DFT results

Task: estimate the r²SCAN+rVV10 result for the 180° DW parallel to (11$\bar{2}$0) in R3c LiTaO$_3$ (180° Y wall under -2% basal-plane biaxial strain) (remark: not checked against measurements).
Answer: calculated E$_g$ (of a single domain, on the supercell's k-mesh) 4.46 eV, calculated E$_g$ (with the walls, on the supercell's k-mesh) 4.10 eV, ΔE$_{VBM}$ relative to a single domain 0.05 eV and CBM relative to the single-domain CBM -0.30 eV

Q: What does r2SCAN meta-GGA give for C incorporated on the Ga sublattice in zinc-blende GaP (relaxed off-site C configuration, -1 charge state)?
A: The smallest eigenvalue of the on-site force-constant matrix of C is 3.8 eV/Å², the on-site IFC of C (intermediate axis) is 21.8 eV/Å² and the on-site force constant of C along the stiffest direction is 21.8 eV/Å².

Q: What does ωB97M-V//ωB97X-D3(BJ) give for loss of NH$_2$⁺ from gaseous ZrCl(NH$_2$)$_2$⁺ to leave neutral ZrCl(NH$_2$) (remark: not checked against measurements; a ground state's spin is unsure)?
A: The dissociation energy at 0 K is 9.27 eV.

Q: What does HSE06 hybrid DFT give for antisite Ga on the Zn sublattice in InGaZnO$_4$ (space group P2/m) (cation-ordered supercell, global-minimum configuration found per charge state) (remark: not checked against measurements)?
A: The relaxation volume for q = +1, E$_F$ at the VBM is 0.3 Å^3, the trace of the relaxation volume tensor for q = +1, E$_F$ at the CBM is 4.0 Å^3, the change in formation energy per unit tensile biaxial strain in the (001) plane for charge state +1 with the Fermi level at the valence band maximum is 96 meV/% and the dE_f/dε (uniaxial stress ∥ [100], tensile ε > 0, q = +1, E$_F$ = E$_{VBM}$) is 28 meV/%.